Formula & Symmetry & System & Method & Remark & Result \\
\hline
free-standing (001) slab of tetragonal (P42/nmc) Hf0.5Zr0.5O2 with 4 cation layers & - & Miller indices referred to a 3.6 × 3.6 × 5.2 Å cell, alternating Hf and Zr planes, 2 H2O adsorbed per 26 Å² cell on each surface & r2SCAN on r2SCAN+rVV10 geometries & not checked against measurements; it may have no barrier to the lower form; only metastable & energy measured from the monoclinic (P21/c) bulk and a reservoir of free H2O at 0 K 105.1 meV per cation \\
S-substituted wurtzite ZnO(10-10) (3.0 O per nm² replaced, starting from the bare surface) & - & 1.34 nm² surface cell & r2SCAN+rVV10 & - & mean QTAIM (Bader) atomic charge in the starting surface, surface Zn subsequently bonded to 1 added S 1.27 e; avg. Bader partial charge, surface Zn carrying 1 added S, after modification 1.16 e; initial mean bond distance to back-bonded O neighbours, intact bonds, for surface Zn that takes up 1 added S 1.959 Å; mean d(Zn–O) of intact back bonds, post-modification, surface Zn with 1 added S 1.952 Å \\
H2O on clean W(110) & - & 0.88 intact molecules per nm² & vdW-DF2 & - & shortest bond length between an O atom of the adsorbate and an W atom of the surface 2.39 Å \\
the gas-phase reaction AlMe2Cl(OH2) → AlMe2Cl + H2O & - & - & a collision-limit estimate on ωB97M(2)//PBE0-D3(BJ) & not checked against measurements & upper limit of log10 k∞ (k∞ in s⁻¹) at 200 °C 8.3; upper limit of log10 k∞ (k∞ in s⁻¹) at 300 °C 9.7; upper limit of log10 k∞ (k∞ in s⁻¹) at 400 °C 10.7 \\
reaction MnI(CO)(g) + e⁻ → MnI⁺(g) + CO(g) + 2e⁻ & - & - & PBE0-D3(BJ)//ωB97X-D3(BJ) & not checked against measurements & 0 K thermochemical limit for the reaction 8.32 eV \\
amorphous phase of InGaZnO4 (3 K/ps quench) & - & Ga atom (bonded to 4 O; 3.93 Å from the defect) at an O vacancy holding one H (charge +1; as H on metal; the missing O was bonded to 1 In, 1 Ga and 2 Zn; nearest metals Zn at 1.8 Å, In at 2.2 Å, Zn at 2.3 Å, Zn at 3.0 Å and Ga at 3.1 Å) & r2SCAN & such values missed their lab check; a learned potential made the glass & ⁷¹Ga NMR quadrupolar coupling parameter C_Q -16.4 MHz; electric field gradient asymmetry parameter 0.46 \\
hydroxylated m-HfO2(-111) (2.3 terminal OH/nm², 2.3 bridging OH/nm², 2.3 H2O/nm²) & - & etch step *Hf + *OH + HI(g) → *Hf-I + H2O(g) (HI turning OH into H2O), 1.31 nm² surface cell & r2SCAN+rVV10 & - & zero-point correction to ΔE_r, non-interacting reactants to non-interacting products 0.05 eV \\
amorphous InGaZnO_x (In/Ga/Zn molar ratio 2/1/1) & - & Ga atom (bonded to 4 O; 3.82 Å from the defect) at an O vacancy holding two H (charge +2; as one H on metal and a hydroxyl; the missing O was bonded to 2 In and 2 Zn; nearest metals Zn at 1.9 Å, In at 2.2 Å, In at 2.2 Å, Zn at 2.6 Å and Zn at 3.5 Å) & HSE06 on r2SCAN geometries & such values missed their lab check; a learned potential made the glass; the sign means little, as η is near 1 & ⁷¹Ga NMR quadrupolar coupling parameter C_Q 20.2 MHz \\
gas-phase dissociative ionization e⁻ + SiMe2(OtBu) → SiMe(OtBu)⁺ + CH3 + 2 e⁻ & - & - & PBE0-D3(BJ)//ωB97X-D3(BJ) & not checked against measurements & 0 K thermochemical limit for the reaction 9.76 eV \\
beryllium–osmium neutral-atom pair in isolation & - & lowest state found, referenced to the free atoms & scalar-relativistic LDA & not checked against measurements & interatomic potential energy U(r) at r = 0.15 Å 8881.3 eV; interatomic potential energy U(r) at r = 0.2 Å 4891.0 eV; interatomic potential energy U(r) at r = 0.25 Å 2976.7 eV; interatomic potential energy U(r) at r = 0.3 Å 1945.5 eV; interatomic potential energy U(r) at r = 0.35 Å 1324.3 eV; interatomic potential energy U(r) at r = 0.4 Å 923.6 eV \\
interstitial H in amorphous Ga-Zn oxide (Ga:Zn = 2:1) & - & 168-atom sample no. 7 & HISS & a learned potential made the glass; not checked against measurements & charge transition level ε(+1/-1) below the CBM using the lowest-energy site of each charge state (-1 state restricted to the hydride) 0.09 eV; +1/-1 transition level depth below the conduction band edge, from the global-minimum site of each charge state 0.09 eV \\
TiP & No. 194 & relaxed using the r2SCAN functional & HSE06 + Boltzmann transport with a constant mean free path & not checked against measurements & transverse orbital magnetoresistance ratio averaged over three axes for field times mean free path of 100 T nm 2.4 %; transverse orbital magnetoresistance ratio averaged over three axes for field times mean free path of 1000 T nm 58 %; orbital Δρ/ρ (B ∥ I, three-axis average, Bℓ = 100 T nm) 1.3 %; orbital Δρ/ρ (B ∥ I, three-axis average, Bℓ = 1000 T nm) 21 % \\
rhombohedral InSe & - & B dopant on a Se site (B_Se), Wyckoff 3a site, 3-fold coordinated by In, mean neighbour distance 2.65 Å & DD-RSH-CAM & - & ZPL energy for electron capture by the 0 charge state 0.96 eV; relaxation energy E_rel (electron capture, initial charge 0) 0.33 eV; average phonon energy ⟨ħω⟩ for electron trapping at a defect of charge 0 24 meV; Huang–Rhys factor S (lower bound, electron capture, q = 0) 13.5; classical barrier for electron capture by multiphonon emission at a center of charge 0 0.30 eV; luminescence band maximum for radiative capture of an electron by the defect with charge 0 0.63 eV \\
pristine Ru(0001) & - & reaction Hf(NMe2)4 → Hf(NMe2)3* + NMe2* (Hf(NMe2)4 = tetrakis(dimethylamido)hafnium) at a full inhibitor layer of benzotriazole (bound by benzotriazole → C6H5N3*; 1.9 per nm²), in-plane cell area 1.57 nm², pressure of the gas 10 Pa & transition-state theory on rev-vdW-DF2//r2SCAN+rVV10 & not checked against measurements; an unconfirmed saddle; the product can fall back, so it assumes a further step that takes 1 s; with estimated vibrations & log10 of the net rate per site in s⁻¹ at 150 °C, ignoring competing reactions -4.4; log10 of the net rate per site in s⁻¹ at 250 °C, ignoring competing reactions -7.4; log10 of the net rate per site in s⁻¹ at 350 °C, ignoring competing reactions -9.4 \\
MoP & No. 187 & neutral vacant P site (Va_P) & PBEsol on r2SCAN geometries & not checked against measurements & defect formation energy with the P chemical potential set to bulk P 3.21 eV \\
gas-phase reaction Ru(CO)4(NH3) → Ru(CO)3(NH3) + CO & - & - & ωB97M-V//PBE0-D3(BJ) & this method missed its lab check & enthalpy of bond dissociation at 298 K 108.3 kJ/mol; reaction Gibbs free energy at 298 K and 1 bar 60 kJ/mol; reaction Gibbs free energy at 500 K and 1 bar 27 kJ/mol; reaction Gibbs free energy at 700 K and 1 bar -6 kJ/mol \\
process ZrBr2(g) + e⁻ → ZrBr(g) + Br⁺(g) + 2e⁻ & - & - & B2GP-PLYP-D3(BJ)//ωB97X-D3(BJ) & not checked against measurements; a ground state's spin is unsure & 0 K thermochemical limit for the reaction 16.48 eV \\
Mg in place of Al paired with O in place of N at the 180° domain wall on (10-10) in wurtzite AlN & - & the zigzag inversion boundary IDB*, charge 0, defect at (0.333, 0.667, 0) and (-0.333, 0.333, 0) of the non-polar parent's cell, one defect per 93 Å² of wall & r2SCAN+rVV10 & - & shortest bond distance around O in the more stable domain 1.89 Å; Bader charge of O in its preferred domain -1.78 e \\
bare TiN(100) & - & ordered monolayer of the alkyne C6H10 (R-C≡CH → RCC* + ½ H2, R = butyl), 3.74 molecules per nm², 1 per cell & rev-vdW-DF2 & this kind of calculation missed its lab check; such tilts were far too large & θ_tilt of the chains (vs surface normal) 124 ° \\
freestanding (111)-oriented ZrO2 thin film 2 cation layers thick, cut from the ferroelectric orthorhombic Pca2_1 phase & - & pristine surfaces, polar along [001], lateral lattice parameters relaxed, initial cell areas, faces identified by the initial polarization & PBEsol on r2SCAN+rVV10 geometries & not checked against measurements; the film left that phase as it relaxed, and what it became depends on the search & slab energy in excess of the bulk crystal divided by the total area of both surfaces 0.820 J m-2; relative energy ΔE referenced to monoclinic P21/c bulk 638.0 meV per cation; vacuum level difference between the polar faces (positive minus negative) -0.34 eV \\
gas-phase ion-pair formation e⁻ + acnac → CH3C(O)CHC(CH3)NCH2⁺ + H⁻ + e⁻ & - & parent molecule: the neutral radical of the 4-methylamino-3-penten-2-onato ligand & ωB97M-V//ωB97X-D3(BJ) & not checked against measurements & 0 K thermochemical limit for the reaction 9.20 eV \\
Si(100)-(2×1), with one H on each dimer atom versus amorphous SiO2 with 4.1 OH per nm² & - & initial uptake of bis(cyclopentadienyl)dihydridomolybdenum with no inhibitor, precursor at 10 Pa & transition-state theory on optB88-vdW//r2SCAN+rVV10 (no better than guessing on published processes) & r2SCAN+rVV10 missed its lab check on sticking probabilities; first steps on ideal surfaces, not a film's selectivity; one patch of a glass that a learned potential made; the limits are for a further step that takes 1 s or no time; the slab has a lower form; this approach missed its lab check on selectivity; uptake on H-terminated Si is rough; uptake on SiO2 may be too high & lower-limit uptake-rate ratio of hydrogen-passivated silicon to SiO2 at 150 °C (log10 scale) -15.1; lower-limit uptake-rate ratio of hydrogen-passivated silicon to SiO2 at 250 °C (log10 scale) -11.9; upper bound on log₁₀[r_uptake(H-terminated Si)/r_uptake(SiO2)] at T = 150 °C -12.2; upper bound on log₁₀[r_uptake(H-terminated Si)/r_uptake(SiO2)] at T = 250 °C -9.9 \\
HfN & No. 225 & vacancy-mediated Ni diffusion, substitutional on the Hf site, paired with V_Hf & r2SCAN & not checked against measurements & binding energy of the solute–vacancy pair (positive values mean binding) -0.03 eV \\
formation of HCOO* and H* from HCOOH* on the Rh(111) slab with Cp preadsorbed at a surface density of 1.9 nm⁻² & - & surface cell area 1.57 nm² & rev-vdW-DF2 & this method missed its lab check on clean surfaces' barriers; an adsorbed state may be short-lived & activation barrier relative to the adsorbed reactant 0.20 eV \\
the aqueous conversion of [Pd(C2H7NO)(H2O)2]²⁺ (square planar, singlet, ligand bound by 1 alcohol OH and 1 amine N, protonated at coordinated alcohol O) to [Pd(C2H7NO)(H2O)3]²⁺ (square planar, singlet, ligand bound by 1 amine N, protonated at alcohol O) & - & balanced by liquid water; ligand, in any protonation state: ethanolamine & PBE0-D3(BJ)/SMD//B3LYP-D4 with no outer waters & not checked against measurements & standard Gibbs free energy change at 25 °C 6.2 kJ/mol \\
MnP-type MoAs & No. 62 & r2SCAN-relaxed structure, b < a < c & HSE06 & - & G/A (ballistic) across (001) 0.272 ×10¹⁵ S/m²; G/A (ballistic) across (100) 0.407 ×10¹⁵ S/m²; G/A (ballistic) across (010) 0.370 ×10¹⁵ S/m²; G/A (ballistic) across (110) 0.380 ×10¹⁵ S/m²; G/A (ballistic) across (101) 0.354 ×10¹⁵ S/m²; G/A (ballistic) across (011) 0.358 ×10¹⁵ S/m² \\
interstitial H near the a-HfO2/a-In2O3 interface & - & on the a-HfO2 side, 3.0 Å from interface 2, bonds: 1 O at charge +1, 3 Hf at charge -1 & r2SCAN & one site in one model; one charge is only metastable; not converged with the cell's size; the same calculation in HSE06 missed its lab check & E_t − E_v (+1/-1), a-In2O3 2.71 eV \\
vacant O site near the amorphous HfO2/monolayer WS2 interface & - & 4-coordinated site (all Hf) in amorphous HfO2, 5.2 Å away from interface 1 & TASK & one site in one model; one charge is only metastable; includes a wider rearrangement of the stack; not converged with the cell's size; a lower structure may be missing; the same calculation in HSE06 missed its lab check & +2/+1 transition energy above the valence-band top of single-layer WS2 4.41 eV; +2/0 transition energy above the valence-band top of single-layer WS2 3.34 eV \\
anatase TiO2 supercell of 24 formula units with 2 Ti replaced by La and 1 O vacancy & - & lowest-energy ordering found, stress-free Pmm2 structure & HSE06 on r2SCAN+rVV10 geometries & not checked against measurements; the anatase cell is partly reconstructed; its symmetry isn't settled & calculated bandgap energy 3.30 eV \\
H⁻ production by DEA to gas-phase WH2F3 with WHF3 as the neutral fragment & - & - & CCSD(T)//ωB97X-D3(BJ) & not checked against measurements & 0 K thermochemical limit for the reaction 1.42 eV \\
an O vacancy with added S near the interface of amorphous Al2O3 on amorphous InGa3Zn2O8 & - & 0.7 Å into the amorphous Al2O3 from interface 1 & HISS & one site in one model; the glass itself may hold the carrier; includes a wider rearrangement of the stack; an unsure charge correction; its depth differs with its charge; the same calculation in HSE06 missed its lab check & E_t − E_v (+2/0), a-InGa3Zn2O8 3.43 eV \\
Al/Ga co-doped ZrO2 (6.25/6.25 cat.%, antipolar o-phase, Pbca) with 3.12% of its O sites vacant for charge balance & - & zero pressure, one Zr28Al2Ga2O62 SQS & PBEsol & not checked against measurements; the polar phase is strongly distorted & energy relative to the polar orthorhombic Pca2_1 phase 23.9 meV per formula unit \\